Simulation summary

vdW-DF gives SrSnTe2 (Cm) a harmonic mean of the directional hole effective masses of 0.250 m₀. DFT (PBEsol) gives magnesium silver titanium sulfide (MgAg2TiS4) (I-4, no. 82) a harmonic mean of the directional hole effective masses of 1.012 m₀, a Hill-averaged shear modulus G_H of 11.99 GPa, a Hill-averaged Young's modulus of 33.89 GPa, an elastic modulus C11 of 77.83 GPa and an elastic modulus C12 of 58.95 GPa. r2SCAN meta-GGA gives cesium lithium tin sulfide (CsLiSnS2) (C2/m, no. 12) a harmonic mean of the directional hole effective masses of 1.496 m₀ and a highest Gamma-point phonon wavenumber of the calculated cell of 427.8 cm-1. TASK gives Ge1 Li2 S1 Se3 Th1 (Pm, no. 6) a harmonic mean of the directional hole effective masses of 0.539 m₀. r²SCAN+D3(BJ) predicts that Al1 Ca2 Ga1 O10 Sb2 (C2, no. 5) (remark: doubtful) has a harmonic mean of the directional hole effective masses of 2.204 m₀. AK13 gives Ba7SrO8 (P-6m2) a harmonic mean of the directional hole effective masses of 1.101 m₀. DFT (PBEsol) predicts that strontium tin sulfide (Sr4SnS5) (I4/mmm, no. 139) has a harmonic mean of the directional hole effective masses of 0.142 m₀, a Hill-averaged shear modulus G_H of 32.53 GPa, a Hill-averaged Young's modulus of 81.43 GPa, an elastic modulus C11 of 98.51 GPa and an elastic modulus C12 of 47.56 GPa. N12 gives Sr2Sb2O5 (C2/m) (remark: doubtful) a harmonic mean of the directional hole effective masses of 1.108 m₀. r2SCAN meta-GGA predicts that CaZrO3 (calcium zirconium trioxide) (Cmcm, no. 63) has a harmonic mean of the directional hole effective masses of 0.991 m₀. DFT-LDA gives silver bismuth fluoride (Ag5BiF8) (C2/m, no. 12) (remark: doubtful) a harmonic mean of the directional hole effective masses of 5.541 m₀. AK13 predicts that Pb2TeI2 (R-3m) has a harmonic mean of the directional hole effective masses of 0.486 m₀. r2SCAN meta-GGA gives potassium cobalt sulfide (KCoS2) (R3m, no. 160) a harmonic mean of the directional hole effective masses of 2.487 m₀. r2SCAN meta-GGA predicts that Al1 As4 Ga1 Mg1 Sn1 (I-4, no. 82) has a harmonic mean of the directional hole effective masses of 0.204 m₀, a highest Gamma-point phonon wavenumber of the calculated cell of 334.7 cm-1 and a mixing energy relative to MgGa2SnAs4 and MgAl2SnAs4 in the I-42m structure of 1.309 meV atom⁻¹. r2SCAN meta-GGA predicts that Gd5 O12 Sc1 Te1 (P1, no. 1) (remark: doubtful) has a harmonic mean of the directional hole effective masses of 2.256 m₀. DFT (PBEsol) gives Cd2 Pb1 Se2 Te2 Zn1 (Cm, no. 8) a harmonic mean of the directional hole effective masses of 0.435 m₀, a Hill-averaged shear modulus G_H of 12.90 GPa, a Hill-averaged Young's modulus of 34.64 GPa, a highest Gamma-point phonon wavenumber of the calculated cell of 207.9 cm-1, a mixing energy relative to PbCd3Se2Te2 and PbZn3Se2Te2 in the Cm structure of -8.524 meV atom⁻¹ and a VRH Poisson's ratio of 0.343. EV93 gives As2 In6 P3 Sb1 (Pmm2, no. 25) a harmonic mean of the directional hole effective masses of 0.113 m₀. DFT (PBEsol) gives barium yttrium sulfide (Ba3Y2S6) (I4/mmm, no. 139) a harmonic mean of the directional hole effective masses of 0.666 m₀. r2SCAN meta-GGA predicts that barium magnesium cadmium oxide (Ba3Mg2CdO6) (C2, no. 5) (remark: doubtful) has a harmonic mean of the directional hole effective masses of 5.553 m₀. DFT (PBEsol) predicts that As1 B6 N5 (P31m, no. 157) has a harmonic mean of the directional hole effective masses of 0.664 m₀, a Hill-averaged shear modulus G_H of 281.4 GPa, a Hill-averaged Young's modulus of 646.4 GPa, a highest Gamma-point phonon wavenumber of the calculated cell of 1026 cm-1, a mixing energy relative to BN and BAs in the P63mc structure of 421.3 meV atom⁻¹ and a VRH Poisson's ratio of 0.148. HISS predicts that calcium vanadium oxide (Ca3VO4) (P2/c, no. 13) (remark: doubtful) has a harmonic mean of the directional hole effective masses of 3.924 m₀. DFT-LDA gives RbSnAs (P3m1) a harmonic mean of the directional hole effective masses of 0.255 m₀, a Hill-averaged shear modulus G_H of 17.21 GPa, a Hill-averaged Young's modulus of 43.73 GPa, an elastic modulus C11 of 63.08 GPa and an elastic modulus C12 of 18.27 GPa. DFT (PBEsol) gives Mg1 Se4 Te2 Zn5 (P31m, no. 157) a harmonic mean of the directional hole effective masses of 0.265 m₀, a Hill-averaged shear modulus G_H of 23.30 GPa, a Hill-averaged Young's modulus of 61.39 GPa, an elastic modulus C11 of 89.44 GPa, an elastic modulus C12 of 43.16 GPa and an elastic modulus C13 of 33.84 GPa. SCAN gives AlB7P8 (P3m1) a harmonic mean of the directional hole effective masses of 0.358 m₀. vdW-DF-cx gives magnesium silver tin sulfide (MgAg2SnS4) (I-4, no. 82) a harmonic mean of the directional hole effective masses of 0.379 m₀. r²SCAN+D4 gives BeMgSe2 (P-4m2) a harmonic mean of the directional hole effective masses of 0.498 m₀. EV93 gives LiYS2 (I-42d) (remark: doubtful) a harmonic mean of the directional hole effective masses of 2.597 m₀. DFT (PBEsol) gives barium strontium hafnium sulfide (BaSrHf3S8) (Cm, no. 8) (remark: doubtful) a harmonic mean of the directional hole effective masses of 1.638 m₀. rVV10 predicts that At6 F3 La1 Sc2 (Cm, no. 8) has a harmonic mean of the directional hole effective masses of 0.417 m₀. r²SCAN+rVV10 gives ordered W0.25Mo0.75Te2 (Imm2, no. 44) (remark: doubtful) a harmonic mean of the directional hole effective masses of 1.353 m₀. DFT (PBEsol) predicts that As1 Cs2 K2 Mg4 Sb3 (I4mm, no. 107) has a harmonic mean of the directional hole effective masses of 0.498 m₀, a Hill-averaged shear modulus G_H of 12.36 GPa, a Hill-averaged Young's modulus of 30.80 GPa, a highest Gamma-point phonon wavenumber of the calculated cell of 280.9 cm-1, a mixing energy relative to CsKMg2Sb2 and CsKMg2As2 in the P4mm structure of 9.329 meV atom⁻¹ and a VRH Poisson's ratio of 0.246. optB88-vdW gives Cd3 S1 Se1 Te3 Zn2 (Cm, no. 8) a harmonic mean of the directional hole effective masses of 0.165 m₀. SCAN+rVV10 gives ScZn2SbS5O (P1) (remark: doubtful) a harmonic mean of the directional hole effective masses of 1.083 m₀.